{"compound": "TiMo", "space_group": "#65", "system": "neutral point defect V_Mo, 32-atom cell", "method": "DFT-PBEsol", "density of states within about 0.4 eV of the Fermi level [states/eV per atom]": 1.179}